First-principles data

At the PET-OMat-S (machine-learned potential) level, Sn5GeN8 (R-3m, No. 166) shows a formation energy per atom of 0.16 eV/atom.

According to MACE-MPA-0 (machine-learned potential), GeSi5 (C222, No. 21) has a formation energy per atom of 0.01 eV/atom.

At the DFT (r2SCAN) level, Sn5SSe3Te (I4mm) shows a formation energy per atom of -0.35 eV/atom.

According to DFT (LDA), CuMoSe4 (P1, No. 1) (67% unlike-species pairs, P1 ordering) (remark: doubtful: it includes the strain energy of another functional's geometry) has a formation energy per atom of -0.18 eV/atom.

According to MS1, LiBGeS4 (C2, No. 5) (remark: doubtful: it includes the strain energy of another functional's geometry) has a formation energy per atom of -0.54 eV/atom.

At the DFT (LDA) level, Y4BiTe3 (P2/c, No. 13) (remark: doubtful: it includes the strain energy of another functional's geometry) shows a formation energy per atom of -1.33 eV/atom.

According to MACE-MPA-0 (machine-learned potential), AgCu2LaBi2 (P-3m1, No. 164) has a formation energy per atom of -0.22 eV/atom.

At the PET-OMat-S (machine-learned potential) level, TaMn2B4 (Immm, No. 71) shows a formation energy per atom of -0.58 eV/atom.